Simulation summary

gaseous ScH(NMe2)2, name: bis(dimethylamido)hydridoscandium by r2SCAN-D4//ωB97X-D3(BJ) (remark: not checked against measurements) => vertical ionization energy 7.38 eV, adiabatic ionization energy 7.23 eV, adiabatic electron affinity 0.43 eV, anion vertical detachment energy 0.62 eV
gaseous CoH(iPr-amd), name: (N,N'-diisopropylacetamidinato)hydridocobalt by PBE0-D3(BJ)//ωB97X-D3(BJ) (remark: not checked against measurements; not a one-electron transition, so may not be a spectrum's first strong band) => vertical ionization energy 7.29 eV
gaseous Mg(NHMe)(NEtMe), name: (ethylmethylamido)(methylamido)magnesium by B2GP-PLYP-D3(BJ)//ωB97X-D3(BJ) (remark: not checked against measurements) => vertical ionization energy 7.37 eV, adiabatic ionization energy 7.09 eV, adiabatic electron affinity 0.27 eV, anion vertical detachment energy 0.91 eV
gaseous Ti(OMe)4(OMe2), name: (dimethyl ether)tetramethoxotitanium by r2SCAN-D4//ωB97X-D3(BJ) (remark: not checked against measurements) => vertical ionization energy 8.40 eV, adiabatic ionization energy 7.88 eV, adiabatic electron affinity 0.02 eV, anion vertical detachment energy 0.62 eV
gaseous SbMe2(OiPr), name: isopropoxodimethylantimony by CCSD(T)//ωB97X-D3(BJ) (remark: not checked against measurements) => vertical ionization energy 8.56 eV, adiabatic ionization energy 8.04 eV
gaseous GaMe2Ph, name: dimethyl(phenyl)gallium by CCSD(T)//ωB97X-D3(BJ) (remark: not checked against measurements) => vertical ionization energy 9.15 eV, adiabatic ionization energy 8.61 eV, adiabatic electron affinity 0.14 eV, anion vertical detachment energy 0.87 eV
gaseous Co(tBu-dad)2, name: bis(1,4-di-tert-butyl-1,4-diazabutadiene)cobalt by B2GP-PLYP-D3(BJ)//ωB97X-D3(BJ) (remark: not checked against measurements) => vertical ionization energy 5.59 eV, adiabatic ionization energy 5.34 eV, vertical electron affinity 0.33 eV, adiabatic electron affinity 0.70 eV, anion vertical detachment energy 0.85 eV
gaseous TeCl(OtBu), name: (tert-butoxo)chlorotellurium by PBE0-D3(BJ)//ωB97X-D3(BJ) (remark: not checked against measurements) => vertical ionization energy 8.12 eV, adiabatic ionization energy 7.98 eV, vertical electron affinity 0.40 eV, adiabatic electron affinity 1.95 eV, anion vertical detachment energy 3.14 eV